Calculated properties

| Formula | Space group | System | Functional | Theoretical band gap [eV] |
|---|---|---|---|---|
| monoclinic hafnium silver zinc fluoride Hf2Ag2ZnF14 | C2/m | at a pressure of 7.5 GPa | HSE06 | 0.99 |
| Ir3Ge7-type Mo3Sb7 | - | -2% strain applied along the [001] axis | LDA | 0.00 |